Sr4Al6WO16 (I-4) by DFT-HSE06 → theoretical band-gap energy 5.2 eV
RbAgF6 (R-3) by DFT-r2SCAN → theoretical band-gap energy 2.1 eV
InAlSe3 (Cmc21) by r²SCAN+rVV10 → theoretical band-gap energy 1.6 eV
BaP4S (P2_1/m) by DFT-r2SCAN → theoretical band-gap energy 0.0 eV
tetragonal Mo2B by DFT-r2SCAN → theoretical band-gap energy 0.0 eV [experiment: band gap 0 eV (a metal, no gap)]
VSbO4 (C2) by DFT-HSE06 → theoretical band-gap energy 2.7 eV
CsBr2Cl (P4/mmm) by DFT-HSE06 → theoretical band-gap energy 3.0 eV
NH4GaF4 (I4/mcm) by HSE06+D3 → theoretical band-gap energy 7.8 eV